compound; space group; theory; refractive index along the b axis at 589 nm; 589 nm index of refraction with vibration direction approximately normal to (100); 589 nm refractive index for polarization 5° off the c-axis
monoclinic Ba2GeTe2Se2; P21/m; r2SCAN+rVV10 shifted to the HSE06 gap; 2.71; 2.85; 3.18